Simulation summary

Q: What does r2SCAN give for Cu3AsO4 in P-43m?
A: The absorptive part of the interband relative permittivity at 3 eV is 2.1 and the absorptive part of the interband relative permittivity at 5 eV is 2.3.

Task: estimate the r2SCAN result for intermetallic Hf$_2$NiCu$_3$In$_2$ in P3m1, trigonal.
Answer: absorptive part of the interband relative permittivity at 3 eV 14 and absorptive part of the interband relative permittivity at 5 eV 10

Q: What does r2SCAN give for intermetallic Mg$_4$Pt$_2$Ga$_3$ in C2/m, monoclinic?
A: The absorptive part of the interband relative permittivity at 0.5 eV is 64, the absorptive part of the interband relative permittivity at 0.75 eV is 59, the absorptive part of the interband relative permittivity at 1 eV is 42, the absorptive part of the interband relative permittivity at 1.25 eV is 33, the absorptive part of the interband relative permittivity at 1.5 eV is 26 and the absorptive part of the interband relative permittivity at 2 eV is 19.

Task: estimate the r2SCAN result for intermetallic Rh$_3$CuGa$_2$ in P-3m1, trigonal.
Answer: absorptive part of the interband relative permittivity at 3 eV 12 and absorptive part of the interband relative permittivity at 5 eV 5.3

Task: estimate the r2SCAN result for intermetallic CrFe$_2$Ni in I4/mmm, tetragonal.
Answer: absorptive part of the interband relative permittivity at 0.5 eV 14, absorptive part of the interband relative permittivity at 0.75 eV 11, absorptive part of the interband relative permittivity at 1 eV 20, absorptive part of the interband relative permittivity at 1.25 eV 30, absorptive part of the interband relative permittivity at 1.5 eV 38 and absorptive part of the interband relative permittivity at 2 eV 33

Q: What does r2SCAN give for intermetallic Ca$_2$AuIn in P4/mmm, tetragonal?
A: The absorptive part of the interband relative permittivity at 0.5 eV is 79, the absorptive part of the interband relative permittivity at 0.75 eV is 46, the absorptive part of the interband relative permittivity at 1 eV is 23, the absorptive part of the interband relative permittivity at 1.25 eV is 11, the absorptive part of the interband relative permittivity at 1.5 eV is 8.2 and the absorptive part of the interband relative permittivity at 2 eV is 5.8.

Q: What does r2SCAN+rVV10 give for the barium copper arsenide Ba$_3$Cu$_2$As$_4$ in C2/m, monoclinic?
A: The absorptive part of the interband relative permittivity at 3 eV is 9.5 and the absorptive part of the interband relative permittivity at 5 eV is 6.5.

Task: estimate the r2SCAN result for intermetallic Sc$_2$Ru in I4/mmm, tetragonal.
Answer: absorptive part of the interband relative permittivity at 0.5 eV 96, absorptive part of the interband relative permittivity at 0.75 eV 41, absorptive part of the interband relative permittivity at 1 eV 34, absorptive part of the interband relative permittivity at 1.25 eV 31, absorptive part of the interband relative permittivity at 1.5 eV 27 and absorptive part of the interband relative permittivity at 2 eV 14

Task: estimate the r2SCAN result for YPd8Pt4 in I4/mmm.
Answer: absorptive part of the interband relative permittivity at 0.5 eV 125, absorptive part of the interband relative permittivity at 0.75 eV 75, absorptive part of the interband relative permittivity at 1 eV 53, absorptive part of the interband relative permittivity at 1.25 eV 37, absorptive part of the interband relative permittivity at 1.5 eV 26 and absorptive part of the interband relative permittivity at 2 eV 19

Q: What does r2SCAN give for the magnesium gold gallium germanide Mg$_3$AuGa$_3$Ge$_2$ in P-62m, hexagonal?
A: The absorptive part of the interband relative permittivity at 3 eV is 26 and the absorptive part of the interband relative permittivity at 5 eV is 5.5.

Q: What does r2SCAN give for intermetallic SrPdAuGa$_2$ in P4/nmm, tetragonal?
A: The absorptive part of the interband relative permittivity at 0.5 eV is 59, the absorptive part of the interband relative permittivity at 0.75 eV is 50, the absorptive part of the interband relative permittivity at 1 eV is 50, the absorptive part of the interband relative permittivity at 1.25 eV is 31, the absorptive part of the interband relative permittivity at 1.5 eV is 23 and the absorptive part of the interband relative permittivity at 2 eV is 14.

Q: What does r2SCAN give for Y$_6$C$_2$SeS$_3$ in C2/m, monoclinic?
A: The absorptive part of the interband relative permittivity at 0.5 eV is 17, the absorptive part of the interband relative permittivity at 0.75 eV is 10, the absorptive part of the interband relative permittivity at 1 eV is 9.6, the absorptive part of the interband relative permittivity at 1.25 eV is 3.9, the absorptive part of the interband relative permittivity at 1.5 eV is 2.5 and the absorptive part of the interband relative permittivity at 2 eV is 4.2.

Task: estimate the r2SCAN result for intermetallic Ti$_2$MoNi in Fm-3m, cubic.
Answer: absorptive part of the interband relative permittivity at 3 eV 26 and absorptive part of the interband relative permittivity at 5 eV 11

Task: estimate the r2SCAN result for intermetallic Sr$_2$Au$_7$Ga in P-4m2, tetragonal.
Answer: absorptive part of the interband relative permittivity at 3 eV 7.4 and absorptive part of the interband relative permittivity at 5 eV 5.5

Q: What does r2SCAN give for the calcium lanthanum boride CaLaB$_{12}$ in P4/mmm, tetragonal?
A: The absorptive part of the interband relative permittivity at 3 eV is 5.6 and the absorptive part of the interband relative permittivity at 5 eV is 8.9.

Q: What does r2SCAN give for intermetallic Ti$_5$Ga$_4$ in P6$_3$/mcm, hexagonal?
A: The absorptive part of the interband relative permittivity at 3 eV is 13 and the absorptive part of the interband relative permittivity at 5 eV is 9.1.